DFT results

ZrNiSi (Pnma, orthorhombic) was studied in DFT (r2SCAN), where its enthalpy of formation equals -0.94 eV/atom.
MgZn<sub>2</sub>Se<sub>3</sub> (Cc, monoclinic) was studied in hybrid DFT (HSE06), where its enthalpy of formation equals -1.04 eV/atom.
Within DFT (r2SCAN), AcSi (Pnma, orthorhombic) is found to have an enthalpy of formation of -0.64 eV/atom.
Within DFT (r2SCAN), HoMnSi (Pnma) is found to have an enthalpy of formation of -0.67 eV/atom.
LiPtBi (F-43m, cubic) was studied in DFT (r2SCAN), where its enthalpy of formation equals -0.47 eV/atom.
NiAs<sub>2</sub> (nickel diarsenide) (C2/c, monoclinic) was studied in hybrid DFT (HSE06), where its enthalpy of formation equals -0.28 eV/atom.
Bi<sub>3</sub>Cu<sub>2</sub>Sb<sub>3</sub>O<sub>14</sub> (R-3m, rhombohedral) was studied in DFT (r2SCAN), where its enthalpy of formation equals -1.32 eV/atom.
Within r²SCAN+U, SrPbMnS<sub>4</sub> (Fdd2, orthorhombic) is found to have an enthalpy of formation of -1.08 eV/atom.